| crystal | case | functional | remark | ¹H isotropic hyperfine coupling constant [MHz] | weakest principal hyperfine coupling to the hydrogen-1 nucleus [MHz] | intermediate-magnitude principal value of the ¹H hyperfine tensor [MHz] | ¹H hyperfine coupling tensor principal component (largest in magnitude) [MHz] |
|---|---|---|---|---|---|---|---|
| amorphous ternary oxide containing indium and zinc in a mole ratio of 5 to 1 | H atom (neighbours In at 1.91 Å (which has 4 O), In at 1.96 Å (5 O); nearest O at 2.62 and 2.71 Å) at an O vacancy holding one H (charge 0; as H on metal; the missing O was bonded to 4 In; nearest metals In at 1.8 Å, In at 2.4 Å, In at 2.7 Å, In at 2.7 Å and Zn at 3.4 Å) | r²SCAN | not checked against measurements; a learned potential made the glass; it may ionize in a larger cell; this form is never the stable one in HSE06 | 67 | 64.8 | 65.0 | 71.3 |